Tl-doped Si$_{3}$Ge (P-4m2, 1.5×10²¹ cm⁻³, 4.17% of Si sites substituted), ordered alloy, periodic neutral dopants, site beside 2 Si and 2 Ge, undoped r2SCAN lattice, site symmetry mm2 / r²SCAN (remark: not checked against measurements; another form is close in energy, and other methods may prefer it) / c-axis lattice strain upon cell relaxation: 0.667 % / in-plane lattice strain (⊥ c) on relaxing the cell: 0.632 % / doping-induced linear strain coefficient β (ε = βN): 4.27 Å^3 / calculated strain-only band gap change ΔE$_{g}$ on doping: 0.041 eV